Calculations on Sc4AuAg2In (R-3m) with r2SCAN+SOC yield an average DOS within approximately ±0.2 eV of the Fermi level of 0.706 states/eV per atom.
With r2SCAN, we obtain for Hf3IrPdIn3 (P-6) (biaxially strained by -1% in the (11-20) plane) a c-axis length of 3.280 Å, a D_calc of 12.44 g/cc, a mean NN distance of 2.795 Å, a shortest Ir nearest-neighbour distance of 2.711 Å, a maximum distance from Ir to its first-shell neighbors of 3.280 Å and a (11-20) out-of-plane strain of 0.967 %.
With TM, we obtain for Mg3ZnN2O (P4/mmm) a theoretical Eg of 0.29 eV.
Calculations on FeRhPtAu5 (Pmm2) with LDA (remark: doubtful: it includes the strain energy of another functional's geometry) yield a formation energy of 0.16 eV/atom.
With vdW-DF-C09, we obtain for CuAgCdSnSe2Te2 (P1) (remark: doubtful: the gap is so narrow that the bands may be crossed or inverted) a theoretical Eg of 0.02 eV.
With MGGAC, we obtain for tetragonal CHN (remark: doubtful) a mh* (harmonic average over directions) of 3.133 mₑ.
With vdW-DF3-opt2, we obtain for pseudobrookite Ga2TiO5 a theoretical Eg of 2.84 eV.
Calculations on BaPt (P63/mmc) with WC yield an elastic constant C44 of 18.28 GPa, a Voigt-Reuss-Hill Poisson ratio ν_VRH of 0.350, a polycrystalline longitudinal elastic wave velocity vl of 3.213 km/s, an isotropic aggregate VS of 1.544 km/s and a Debye temperature from elastic wave velocities of 167.4 K.
Calculations on Ru3Co2 (I4/mmm) with PBEsol yield a total magnetic moment per atom of 0.47 μB per atom.
With r2SCAN, we obtain for FeCoC (P2/m) (↑↓↑↓ spin order) an average DOS within approximately ±0.4 eV of the Fermi level of 0.837 states/eV per atom and a largest on-site spin moment of 2.198 Bohr magnetons.
With HSE06, we obtain for ordered Cd0.25Hg0.75S (I-42m) an atomic volume of 26.0 Å³ per atom.
Calculations on Au9InSn2 (P4/mmm) with PET-OMat-S (machine-learned potential) (remark: without LO-TO splitting) yield a highest phonon wavenumber at q = 0 (without LO–TO splitting) of 120 cm⁻¹.